compound	space group	case	functional	remark	result	measured
tetragonal MnFe$_4$Al$_3$	P4/mmm	-	PBEsol	doubtful: the run may have ended in a false, metastable or unconverged electronic or spin state	DOS within ~0.2 eV of E$_F$ 1.125 states/eV per atom; degree of spin polarisation around E$_F$ 18.04 %; E$_{MCA}$ (positive: easy axis, negative: easy plane) 0.006 meV/atom; magnetocrystalline anisotropy energy per unit volume (positive values favor an easy axis) 0.085 MJ/m³; orbital moment m$_{orb}$ of the most strongly magnetic element 0.015 μB	-
Ti2WAl2	C2/m	-	rMS-RPBEl	-	DOS within ~0.2 eV of E$_F$ 0.689 states/eV per atom	-
tetragonal Sc$_5$Sb$_4$Se	I4/m	-	PET-OMAD-S (machine-learned potential)	-	E$_f$ -1.15 eV per atom	-
monoclinic CrRu$_2$Pt$_6$	C2/m	-	r²SCAN	not the ground state; doubtful	E$_f$ -0.04 eV per atom	-
trigonal Ta$_3$MoN$_2$	P$\bar{3}$m1	P$\bar{3}$m1 ordering, 25% unlike pairs	HSE06	-	DOS within ~0.4 eV of E$_F$ 0.452 states/eV per atom	-
tetragonal ordered Si$_{0.5}$Sn$_{0.5}$	P4$_1$22	+3.6% shear, axes [100] and [001]	r²SCAN	-	E$_{strain}$ 5.291 meV/atom; shear stress 1.685 GPa	-
tetragonal LaPt$_2$Pb$_2$	P4/nmm	constrained to the LaPt$_2$Ge$_2$ lattice	PBEsol	-	DOS within ~0.2 eV of E$_F$ 0.503 states/eV per atom	-
Pb4SbAsBr2	I-4m2	+3% biaxial strain in the (001) plane	r²SCAN	-	average volume per atom 34.4 Å^3/atom	-
trigonal In$_2$Al$_4$As$_5$Bi	P3m1	-0.75% equibiaxial strain in (0001)	PBEsol	-	E$_{strain}$ 1.206 meV/atom; mean biaxial stress (tension positive) -0.992 GPa	-
cubic ordered CdTe$_{0.75}$Se$_{0.25}$	P$\bar{4}$3m	+0.8% equibiaxial strain in (001)	PBEsol	-	theoretical band gap 0.48 eV	-
CsCuGeF6	P312	-	PBEsol	-	lowest optical phonon frequency at Γ (imaginary shown as negative) -53.76 cm^-1	-
monoclinic CHN$_5$O$_3$	Cc	-2.4% [001] uniaxial strain	HSE06+BSE	-	binding energy of the lowest Q = 0 exciton 4.159 eV; first bright exciton energy E$_X$ 3.039 eV	-
rhombohedral Mg$_2$YBiO$_6$	R3	-	r²SCAN	doubtful	hole effective mass (harmonic mean over directions) 3.702 mₑ	-
C17H10FN3O2	P-1	at 1.5 GPa	rVV10	-	largest F–ligand distance in the first coordination shell 1.379 Å; volumetric strain -7.497 %	-
cyclododecasulfur (S)	-	-1.5% equibiaxial strain in (001)	GW (G0W0@r2SCAN)	-	theoretical band gap 3.54 eV	unstrained S (orthorhombic, Fddd): band gap = 2.6 eV
tetragonal Mn$_6$In$_2$N	P4/mmm	-	PET-OMat-S (machine-learned potential)	-	lowest optical phonon frequency at Γ (imaginary shown as negative) 105.5 cm^-1	-